V_O+F near the SiO2-on-Si(001) interface (model 3), 0.3 angstroms inside the silicon from interface 1 by TASK (remark: one site in one model; a metastable level in HSE06; the same calculation in HSE06 missed its lab check) -> transition level above valence band of Si (+1/0) 0.68 eV, transition level above valence band of Si (0/-1) 0.71 eV
interstitial C near the interface of HfO2/SiO2 on Si(001) (model 2), 0.1 Å into the amorphous SiO2 from interface 3, the second interface of SiO2 with HfO2, bonded to 2 O + 1 Si at charge +2, bonded to 1 Hf + 1 O + 1 Si at charge -1 by r2SCAN meta-GGA (remark: one site in one model; one charge is only metastable; includes a wider rearrangement of the stack; the same calculation in HSE06 missed its lab check) -> transition level above valence band of Si (0/-1) 0.77 eV